Calculated properties

Cu (111), bare, H2O adsorbed on a full inhibitor layer of 2,2,6,6-tetramethyl-3,5-heptanedione (enol) (bound by Hthd → C11H19O2* + ½ H2; 1.3 per nm²), supercell area of 1.48 nm²; r2SCAN+rVV10 (remark: includes a rearrangement of the surface); Δμ per cell on adsorption (positive for positive end outward) -0.15 e Å; ΔΦ 0.19 eV; ZPVE contribution to the adsorption energy 0.11 eV; adsorption entropy ΔS_ads at 250 °C and 1 bar, harmonic approximation -149 J/(mol K)
interstitial H near the a-Al2O3/a-In3GaZn2O8 interface, z = 5.8 Å into a-Al2O3 (z = 0 at interface 1), nearest bonded atoms 1 O at q = +1 and 2 Al at q = -1, ε_F = ε_VBM of a-In3GaZn2O8, μ set by molecular H2; r2SCAN (remark: one site in one model; not checked against measurements); E_form(q = 0) 2.45 eV
InP (indium phosphide), Co at an interstitial site; r2SCAN+rVV10 with HSE06 band edges (remark: a lower state may be missing; a further charge may be stable); minimum stable charge state 0.00 e
the reaction Mo(N(CH3)2)2(NH)* → Mo(N(CH3)2)2N* + H* on Mo/N-terminated β-Mo2N(001); rev-vdW-DF2 (remark: this method missed its lab check); activation energy from the adsorbed reactant 0.65 eV
perovskite BaTiO3, (001) film clamped to the lattice of SrRuO3, space group P4mm; HSE06 on r2SCAN+rVV10 geometries (remark: not checked against measurements); computed VBM–CBM gap 3.39 eV
In-Ga-Zn oxide (amorphous, 1:2:1 metal atomic ratio), Ga atom (neighbours O at 1.82, 1.85, 1.88 and 1.91 Å; nearest metal Ga at 2.74 Å), pristine structure from quench run 1; r2SCAN ΔSCF (remark: not checked against measurements; a learned potential made the glass); Ga 2p chemical shift in binding energy, referenced to the average of all Ga sites in the defect-free film 0.08 eV
amorphous Si3N4 with surface densities of 4.3 NH2 and 4.3 NH per nm², reaction N-H* + HfCl4 → N-HfCl3* + HCl at a full inhibitor layer of trichloro(propyl)silane (bound by Si(nPr)Cl3 + H* → SiC3H7Cl2* + HCl; 2.6 per nm²), less one molecule per cell,, 10 Pa gas pressure, 1.16 nm² cell; transition-state theory on r2SCAN+rVV10 (remark: not checked against measurements; an unconfirmed saddle; its edge-sharing tetrahedra may be unusually reactive; one patch of a glass that a learned potential made; the slab has a lower form; with estimated vibrations); log10 of the prefactor of the reaction from the adsorbed state in s⁻¹ at 250 °C 13.1; common logarithm of the forward reaction rate coefficient (per second, from the adsorbed state) at 250 °C -1.9
AlF3 (amorphous), reaction AlI2* + F* + HI(g) → AlI3* + HF(g) at a top Al atom (originally bonded to 5 F), cell area 1.39 nm²; r2SCAN+rVV10 (remark: not checked against measurements; a state may be metastable; one site of one small amorphous model); ΔE_uptake of the ligand 1.59 eV
SiHCH2CHCH2* fragmentation step giving CH2CHCH2* + SiH* on a NiSi(111) slab with an Ni/Si mixed termination; rev-vdW-DF2 (remark: this method missed its lab check; the surface itself rearranges); activation energy from the adsorbed reactant 0.89 eV
Br-terminated Si(001)-(2×1) except at the reaction site, reaction AsH3(g) → AsH2* + H* (dissociative adsorption) at the two atoms of one dimer (bare Si and bare Si), surface supercell of 2.36 nm²; transition-state theory on RPBE//r2SCAN+rVV10 (remark: r2SCAN+rVV10 missed its lab check on barriers); common logarithm of the barrier-crossing frequency per free site, in s⁻¹, from the gas at 1 Torr and 600 °C 1.4; common logarithm of the barrier-crossing frequency per free site, in s⁻¹, from the gas at 1 Torr and 800 °C 1.6; common logarithm of the barrier-crossing frequency per free site, in s⁻¹, from the gas at 1 Torr and 1000 °C 1.8; log10 k (s⁻¹) for barrier crossing from the adsorbed state, 400 °C 9.5; log10 k (s⁻¹) for barrier crossing from the adsorbed state, 600 °C 10.2; log10 k (s⁻¹) for barrier crossing from the adsorbed state, 800 °C 10.7
gas-phase dissociative electron attachment e⁻ + Au(CNMe) → Au + CNMe⁻ (as loosely held pieces), CNMe: methyl isocyanide; CCSD(T)//ωB97X-D3(BJ) (remark: not checked against measurements); E_th (thermochemical, 0 K) 1.13 eV
Mo (molybdenum) in Im-3m, suspended (100)-oriented film, 0.63 nm in thickness,, 4 atomic planes, ordered array of 10.1 F adatoms per nm² on the upper surface; RPBE on rescaled r2SCAN geometries; DOS at E_F per conductor atom 0.689 states/(eV atom)